Simulation summary

trigonal SnSiSe3 [P-31m] / r²SCAN+rVV10 / N(E_F) including spin-orbit coupling: 0.38 per eV per atom
orthorhombic CoHfSi [Pnma] / r²SCAN / N(E_F) including spin-orbit coupling: 0.41 per eV per atom / atomisation energy per atom including spin-orbit effects: 5.91 eV/atom